First-principles data

formula; space group; system; method; remark; formation energy [eV atom⁻¹]
TiW2Mn; P4/nmm; -; MACE-MPA-0 (machine-learned potential); -; -0.12
SrCaCo4Ga4; F222; 1 + 1 superlattice; DFT-PBEsol; -; -0.24
Cr6SnGe; P-3m1; 2 + 2 superlattice; SCAN; doubtful: it includes the strain energy of another functional's geometry; 0.16
TiFe2Al; P4/mmm; -; r2SCAN-L; doubtful: it includes the strain energy of another functional's geometry; -0.36
Pd2AlGa; P4/mmm; 3 + 3 superlattice; DFT (LDA); -; -0.76
TaMoMnGe; F-43m; -; PET-OMat-S (machine-learned potential); -; -0.04
Ru2SiGe; R-3m; 4 + 4 superlattice; PET-MAD-S 1.6 (machine-learned potential); -; -0.44
Ta6RhSb; P-4m2; 2 + 2 superlattice; DFT-HSE06; doubtful: it includes the strain energy of another functional's geometry; -0.29